First-principles data

## In$_3$AlP$_4$ [No. 160], [11$\bar{2}$0]–[0001] shear strain: +0.75%
r2SCAN results
lowest optical-branch frequency at the BZ center (negative for an imaginary mode): 47.01 cm^-1

## Ta$_8$In [No. 139]
PET-OMat-S (machine-learned potential) results
lowest optical-branch frequency at the BZ center (negative for an imaginary mode): 62.06 cm^-1

## AuAg$_3$ [No. 139], -1% isotropic strain within the (001) plane
MACE-MPA-0 (machine-learned potential) results
lowest optical-branch frequency at the BZ center (negative for an imaginary mode): 82.27 cm^-1

## V2MoCr [Fm-3m], +1.5% uniaxial strain along [110]
HISS results
lowest optical-branch frequency at the BZ center (negative for an imaginary mode): 234.1 cm^-1